At the rev-vdW-DF2 level, the dissociation of adsorbed Hf(NH$_{3}$)Cl$_{2}$ into adsorbed Hf(NH$_{3}$)Cl and Cl on the Hf/N-terminated HfN(100) surface shows a d$_{TS}$(Hf-Cl), breaking bond of 3.60 Å, a magnitude of the imaginary frequency at the transition state in the rigid-slab approximation of 62 cm⁻¹, a net charge on the adsorbate at the saddle point (Bader partitioning) of -0.53 e and a ZPE difference between transition state and initial state of -0.02 eV.